Calculated properties

| formula | system | theory | average Cl-Al bond length to the surface before the kick [Å] | Bader partial charge on the recoil chlorine atom before it is kicked [e] | mean Bader charge on the bonded Al neighbors before the kick [e] |
|---|---|---|---|---|---|
| α-Al₂O₃(0001), clean to start with, with oxygen replaced by 2 chlorine atoms at 2.9 per nm² | recoil ejection of Cl from the surface, Cl bonded to 2 Al atoms of the slab and 0.24 Å lower than the highest atom, initial velocity along the outward normal, 1.37 nm² supercell, T = 0 K | DFT-r2SCAN | 2.29 | -0.81 | 2.45 |